First-principles data

Task: estimate the r²SCAN result for an O vacancy near the interface of SiO2 on 4H-SiC(1-100) (5.5 Å into the amorphous SiO2 from interface 2, at a site bonded to 2 Si) (remark: one site in one model; shallow levels aren't counted).
Answer: stable charge with the Fermi level at the VBM of 4H-SiC 2 e and stable charge with the Fermi level at the CBM of 4H-SiC 0.00 e